Calculated properties

According to RPBE//rev-vdW-DF2, the reaction O2* → 2 O* on Ru(10-15) precovered with 0.6 cymene per nm² (1.69 nm² cell, cymene: p-cymene) (remark: the search may have missed a lower arrangement of the layer; any barrier to entering the layer is left out) has a TS energy vs. gas-phase reactant of -2.07 eV.
According to r2SCAN+rVV10//rev-vdW-DF2, the reaction Ir(Me-amd)(CO)2* → Ir(Me-amd)(CO)* + CO* on Ir(111) precovered with 11.2 Al per nm² (1.61 nm² cell, Me-amd: N,N'-dimethylacetamidinate) (remark: the same calculation in rev-vdW-DF2 missed its lab check on clean surfaces' barriers; the barrier may be far too high, as the path may not begin at the reactant's lowest pose; the surface itself rearranges; the search may have missed a lower arrangement of the layer) has a TS energy vs. gas-phase reactant of -2.75 eV.
According to optB88-vdW//rev-vdW-DF2, the reaction MoO2(acac)2* → MoO2(acac)* + acac* on Mo(110) precovered with 4.6 H per nm² (1.75 nm² cell, acac: acetylacetonate) (remark: the same calculation in rev-vdW-DF2 missed its lab check on clean surfaces' barriers; the barrier may be too high, as the path starts above the reactants' lowest state; only an estimate, as no saddle converged; further bonds break past the saddle) has a TS energy vs. gas-phase reactant of -4.86 eV and a difference in gas-referenced transition-state energy between the covered and clean surfaces (covered − clean) of 1.06 eV.
According to optB88-vdW//rev-vdW-DF2, the decomposition of SiH₃CH₃* into SiH₂CH₃* and H* over Si-terminated C54 TiSi₂(111) with CH₃CH(CH₃)O preadsorbed at 4.4 × 10¹⁴ cm⁻² (1.36 nm² cell) (remark: the same calculation in rev-vdW-DF2 missed its lab check on clean surfaces' barriers; the layer has a lower arrangement that the search missed; the saddle has no imaginary mode on a rigid slab; the surface itself rearranges; counts from the reactant's rearranged layer; the top may be too high, as its layer is in a higher form than the reactant's; the search may have missed a lower arrangement of the layer; a reactant or product has no intact minimum) has a TS energy vs. gas-phase reactant of 0.93 eV.
According to optB88-vdW//rev-vdW-DF2, the reaction Co(tmeda)Cl2* → Co(tmeda)Cl* + Cl* on Si-terminated CoSi2(111) precovered with 5.4 CH3 per nm² (1.49 nm² cell, tmeda: tetramethylethylenediamine) (remark: the same calculation in rev-vdW-DF2 missed its lab check on clean surfaces' barriers; the surface itself rearranges; the barrier may be too low, as DFT didn't follow the whole path; any barrier to entering the layer is left out) has a TS energy vs. gas-phase reactant of -2.22 eV.
According to r2SCAN+rVV10//rev-vdW-DF2, the reaction SiH3CH3* → CH3* + SiH3* on Si-terminated TaSi2(10-12) precovered with 7.9 CH3 per nm² (1.53 nm² cell) (remark: the same calculation in rev-vdW-DF2 missed its lab check on clean surfaces' barriers; the layer has a lower arrangement that the search missed; the barrier may be too high, as the path starts above the reactants' lowest state; the surface itself rearranges; counts from the reactant's rearranged layer; the top may be too high, as its layer is in a higher form than the reactant's; further bonds break past the saddle) has a TS energy vs. gas-phase reactant of 2.22 eV.
At the RPBE//rev-vdW-DF2 level, the reaction Rh(C2H4)2(Cp)* → Rh(C2H4)2* + (Cp)* on Rh(100) (remark: the barrier may be too low, as DFT didn't follow the whole path) shows a TS energy vs. gas-phase reactant of -0.68 eV.
According to r2SCAN+rVV10//rev-vdW-DF2, the reaction Ru(acac)3* → Ru(acac)2* + acac* on Al-terminated RuAl(100) precovered with 2.5 CH3 per nm² (1.61 nm² cell, acac: acetylacetonate) (remark: the same calculation in rev-vdW-DF2 missed its lab check on clean surfaces' barriers; any barrier to entering the layer is left out; DFT didn't follow the whole path) has a TS energy vs. gas-phase reactant of -3.45 eV.
According to RPBE//rev-vdW-DF2, Nb(CH₃)₃Cl₂* → Nb(CH₃)₃Cl* + Cl* on H-precovered, Si-terminated NbSi₂(101̄2) (9.8 H/nm²) (1.53 nm² cell) (remark: the saddle has no imaginary mode on a rigid slab; the surface itself rearranges; the layer rearranges into a higher form than its reference, and a lower one may exist) has a TS energy vs. gas-phase reactant of 1.61 eV and a difference in gas-referenced transition-state energy between the covered and clean surfaces (covered − clean) of 1.01 eV.
According to RPBE//rev-vdW-DF2, the reaction NiCp(NO)* → Ni(NO)* + (Cp)* on Si-terminated NiSi2(111) precovered with 7.8 Cl per nm² (1.15 nm² cell) (remark: the surface itself rearranges; the layer rearranges into a higher form than its reference, and a lower one may exist; any barrier to entering the layer is left out; only an estimate, as no saddle converged) has a TS energy vs. gas-phase reactant of 3.14 eV.
At the optB88-vdW//rev-vdW-DF2 level, the reaction Cu(hfac)(cod)* → Cu(cyclo[CH2CH2CHCHCH2CHCHCH])(hfac)* + H* on Al-terminated θ-CuAl2(001) precovered with 3.8 C2H5 per nm² (1.83 nm² cell, cod: 1,5-cyclooctadiene, hfac: hexafluoroacetylacetonate) (remark: the same calculation in rev-vdW-DF2 missed its lab check on clean surfaces' barriers; the surface itself rearranges; the layer rearranges into a higher form than its reference, and a lower one may exist) shows a TS energy vs. gas-phase reactant of -1.38 eV.
At the optB88-vdW//rev-vdW-DF2 level, the surface step Ru(CO)₄(ads) → Ru(CO)₃(ads) + CO(ads) on RuSi(110) (CsCl type, Ru/Si termination) with 14.4 preadsorbed Si per nm² (0.97 nm² cell) (remark: the same calculation in rev-vdW-DF2 missed its lab check on clean surfaces' barriers) shows a TS energy vs. gas-phase reactant of -1.81 eV.